NiPd2O5 (space group Cc); r2SCAN+U; magnetization M: 0.0 μ_B/atom
GeAs₂S₅ (space group No. 194); r2SCAN+rVV10; magnetization M: 0.0 μ_B/atom
MnPo₂ (space group No. 166); r2SCAN+rVV10; magnetization M: 1.1 μ_B/atom
ThCo2Tl (space group Pmma); r2SCAN; magnetization M: 0.0 μ_B/atom
Cr₂Nb₁₁O₈ (space group No. 139); PBEsol; magnetization M: 0.0 μ_B/atom
Au₂TaF₃ (space group No. 1); r2SCAN; magnetization M: 0.0 μ_B/atom
CaZnHf2N4 (space group R-3m); r2SCAN; magnetization M: 0.0 μ_B/atom
Na₂CoSn₅ (space group No. 5); PBEsol; magnetization M: 0.0 μ_B/atom
Zr₂GeO₆ (space group No. 88); r2SCAN; magnetization M: 0.0 μ_B/atom
La₅Ni₂As (space group No. 11); r2SCAN (remark: the magnetic order is undecided); magnetization M: 0.0 μ_B/atom
Nb₂FeCo (space group No. 3); r2SCAN (remark: the magnetic order is undecided); magnetization M: 1.2 μ_B/atom
Bi₂Mg₁₀Te₇ (space group No. 5); r2SCAN+rVV10; magnetization M: 0.0 μ_B/atom